{"compound": "yttrium gallium nitride (YGaN2)", "space_group": "R-3m, #166", "system": "constrained to the YInN2 lattice", "method": "HSE06@PBE", "calculated min. direct gap [eV]": 1.702}
{"compound": "2H delafossite CuGaO2", "method": "r2SCAN+D3(BJ)", "remark": "doubtful: it includes the strain energy of another functional's geometry", "structural energy difference relative to the P3m1 form [meV atom⁻¹]": -344.5}